First-principles data

Compound, Space group, System, Functional, Remark, Result
beta-SiC, -, "defect pair of an oxygen dopant on a carbon site and a missing silicon atom (OC–VSi), 3C phase, defect charge 0, total spin 1, near-C3v symmetry", DD-PBE0 on HSE06 geometries, -, total spin population on the C atoms 1.89 electrons; total spin population on the O atoms 0.00 electrons; total spin population on the Si atoms 0.10 electrons
diamond (C), -, "defect pair of a single vacancy and a hydrogen interstitial defect (v_C–Hᵢ), net charge -2, electron spin 1/2, roughly Cs local symmetry", PBEsol on HSE06 geometries, -, total spin population on the C atoms 0.95 electrons; total spin population on the H atoms 0.05 electrons
quartz (SiO₂), P3₂21, "defect pair of a carbon dopant on an oxygen site and a tin dopant on a silicon site (CO–SnSi), charge state -1, total spin 1/2, approximate point group C1", DFT-HSE06, -, total spin population on the C atoms 0.83 electrons; total spin population on the O atoms 0.11 electrons; total spin population on the Si atoms 0.04 electrons; total spin population on the Sn atoms 0.03 electrons
beta-Si₃N₄, P6₃/m, "defect pair of a carbon dopant on a nitrogen site and a hydrogen interstitial defect (C_N–Hᵢ), charge state -1, total spin 1/2, N site with CN = 3 (avg. N–Si 1.74 Å), point group ≈ Cs", PBEsol on HSE06 geometries, this charge is never the stable one, total spin population on the C atoms 0.02 electrons; total spin population on the H atoms 0.01 electrons; total spin population on the N atoms 0.36 electrons; total spin population on the Si atoms 0.61 electrons
diamond cubic Si, Fd3̄m, "defect pair of a substitutional tin atom and a carbon interstitial defect (Sn_Si–Cᵢ), net charge +1, electron spin 1/2, roughly Cs local symmetry", r2SCAN on HSE06 geometries, sensitive to the k-mesh, total spin population on the C atoms 0.52 electrons; total spin population on the Si atoms 0.48 electrons; total spin population on the Sn atoms 0.00 electrons